Computed values

Zn2STe (R3m) (+1.6% biaxial strain in the (0001) plane) was studied in PBE+D3, where its volume equals 24.6 Å^3/atom.
ZnSnN2 (P3m1) was studied in PBEsol, where its wavenumber of the lowest-lying optical phonon at the Brillouin zone centre (negative if imaginary) equals 90.30 cm^-1.